DFT results

CdGa4As4S (I-4) was studied in r2SCAN meta-GGA, where its net magnetization equals 0.00 μB per atom.

Within HSE06 hybrid DFT, monoclinic NaLaMgTeO6 (P21/m, no. 11) is found to have a theoretical bandgap energy of 4.72 eV.